Computed values

According to RPBE, HfWN2 (Pmm2) (remark: doubtful: it includes the strain energy of another functional's geometry) has a total energy minus that of the P-6m2 configuration in which 25% of pairs are unlike of -64.16 meV atom⁻¹.

According to DFT (PBEsol), NbTaN2 (Pmm2) has a total energy minus that of the P-6m2 configuration in which 25% of pairs are unlike of -0.650 meV atom⁻¹.

At the DFT (PBE) level, hexagonal ordered Hf0.5Zr0.5N (No. 187) (P-6m2 configuration, 50% heteroatomic pairs) (remark: doubtful: it includes the strain energy of another functional's geometry) shows a total energy minus that of the P-6m2 configuration in which 25% of pairs are unlike of -1.496 meV atom⁻¹.

According to PET-OMAD-S (machine-learned potential), hexagonal ordered W0.5Mo0.5N (No. 187) (P-6m2 configuration, 62% heteroatomic pairs) has a total energy minus that of the P-6m2 configuration in which 25% of pairs are unlike of 4.036 meV atom⁻¹.